First-principles data

According to DFT (r2SCAN), As_Si in Ga2SiTe [I-42d] (1 out of 8) has a cell parameter a of 5.950 angstrom, a unit-cell parameter c of 11.73 angstrom, an avg. dopant–NN distance (4 neighbors) of 2.478 angstrom and a relative change in volume per atom of 0.576 %. At the DFT (LDA) level, Si_Ge in Ag2GeTe3 [Cc] (1 out of 6) shows a calculated highest occupied to lowest unoccupied eigenvalue gap of 0.089 eV. According to optPBE-vdW, the (101) surface of Co5CrGa4 [P4/mmm] (8.3 Å thick film) has a magnetic moment per atom of 0.41 Bohr magnetons per atom. At the hybrid DFT (HSE06) level, CuO6ScSr2 [Fm-3m] (remark: doubtful) shows a calculated VBM–CBM gap of 0.80 eV. According to HISS, Cu3O8V2 [P2_1/c] (remark: not the ground state) has a calculated highest occupied to lowest unoccupied eigenvalue gap of 3.570 eV and a maximum site-projected spin moment of 0.796 Bohr magnetons. At the DFT (r2SCAN) level, Vac_Ga^× (site 6 of 6) in As5Ga6Sb [P3m1] (36-atom supercell) shows a mean outward displacement of first-shell atoms from the defect site of -0.184 angstrom and a displacement d_max of the most displaced host atom of 0.217 angstrom. At the DFT (PBEsol) level, the (010) surface of Al3As2InP2 [Cm] (10.0 Å thick film) shows a calculated VBM–CBM gap of 0.88 eV. At the DFT (r2SCAN) level, the (110) surface of W2MoCo3 [Pmm2] (4.3 Å film) shows a surface energy per unit area of 2.57 J/m². At the DFT (r2SCAN) level, the (001) surface of TaIr [Pmma] (4.8 Å film) shows a surface energy per unit area of 2.22 J/m². At the r2SCAN+SOC level, Al2CuNb [P4/mmm] shows a N(E) within ~0.4 eV of E_F of 0.269 states/eV per atom. At the r2SCAN+D3(BJ)+SOC level, Sb_P in BaInP [Pnma] (1 out of 8) shows a N(E) within ~0.4 eV of E_F of 0.173 states/eV per atom. According to rev-vdW-DF2, Li_i^× in Ge3Sn4 [P1] (28-atom supercell) has a N(E) within ~0.4 eV of E_F of 0.152 states/eV per atom. At the DFT (r2SCAN) level, Pd2V [Immm] shows a N(E) within ~0.2 eV of E_F of 0.780 states/eV per atom and an average electron speed at the Fermi level of 4.276 10⁵ m/s. At the DD-PBE0 level, Ru_Sr in tetragonal HfO3Sr (1 out of 6) shows a total spin magnetic moment of the cell of 4 Bohr magnetons and a maximum site-projected spin moment of 3.350 Bohr magnetons. According to HSEsol, PrAsO4 [I41/a] has a maximum site-projected spin moment of 1.909 Bohr magnetons. According to r2SCAN+rVV10, the (010) surface of CuO3Y [Pbcm] (12.1 Å thick film) has an ionization energy of 5.64 eV.